First-principles data

| formula | space group | functional | result |
|---|---|---|---|
| monoclinic ordered Ge0.25Si0.75O2 | C2 | DFT (LDA) | calculated minimum direct band gap 4.660 eV |
| orthorhombic AgNiCu2Al4 | Pmmm | DFT-PBEsol | heat of formation -0.3 eV per atom |